Calculated properties

Task: estimate the GGA-PBEsol result for Al₂ScYO₆ (P-3m1) (+2.4% equibiaxial strain in (10-10)).
Answer: energy relative to the unstrained cell 11.27 meV/atom and mean in-plane stress, positive in tension 6.874 GPa

Q: What does rVV10 give for Sn2SSe (Amm2) (at 1 GPa)?
A: The volume is 26.1 Å³ per atom.

Q: What does revPBE give for fluorite-type PtSn2 (Fm-3m) (remark: doubtful)?
A: The mean Fermi velocity is 9.015 10⁵ m/s.

Task: estimate the GGA-PBEsol result for TiN (remark: without LO-TO splitting).
Answer: highest zone-center phonon 537 cm⁻¹